DFT results

bimolecular gas-phase exchange ScHBr$_2$ + SiH$_4$ → ScH$_2$Br + SiH$_3$Br; PBE0-D3(BJ)//ωB97X-D3(BJ) (remark: not checked against measurements); 298 K reaction enthalpy 145.2 kJ/mol